DFT results

crystal & symmetry & theory & remark & bulk-to-shear modulus ratio & longitudinal wave velocity [km s⁻¹] & shear-wave speed c$_{s}$ [km s⁻¹] & average speed of sound [km s⁻¹] & Debye temp. [K] & κ$_{min}$ [W/(m K)] \\
\hline
BaAg2Sn2 & I4/mmm & r2SCAN & metallic, and in good metals electrons carry most of the heat & 3.15 & 3.19 & 1.51 & 1.70 & 168 & 0.38 \\
intermetallic Ag$_{6}$Ga$_{2}$Al$_{3}$ & R$\bar{3}$m & r2SCAN & metallic, and in good metals electrons carry most of the heat & 4.34 & 4.01 & 1.68 & 1.90 & 222 & 0.63 \\
Co6Al5Ge & Cmmm & r2SCAN & metallic, and in good metals electrons carry most of the heat & 1.53 & 7.17 & 4.24 & 4.69 & 620 & 1.7 \\
intermetallic MgPd$_{2}$Al & P4/mmm & r2SCAN & metallic, and in good metals electrons carry most of the heat & 2.93 & 5.18 & 2.51 & 2.82 & 342 & 0.94 \\